Calculated properties

adsorbate-free Pt(110), recoil ejection of Pt from the surface, topmost Pt, 7-fold coordinated to Pt atoms of the surface, recoiling along the outward normal with an initial 6.973 eV, lateral cell area 0.87 nm², 0 K, single MD trajectory
functional: r²SCAN molecular dynamics
local magnetic moment in the atomic spheres of the Pt at 22.17 fs: 0.42 Bohr magnetons
local magnetic moment in the atomic spheres of the Pt at 41.23 fs: 0.55 Bohr magnetons
local magnetic moment in the atomic spheres of the Pt at 67.28 fs: 0.72 Bohr magnetons
local magnetic moment in the atomic spheres of the Pt at 98.28 fs: 0.70 Bohr magnetons
local magnetic moment in the atomic spheres of the Pt at 128.06 fs: 0.68 Bohr magnetons
local magnetic moment in the atomic spheres of the Pt at 176.06 fs: 1.35 Bohr magnetons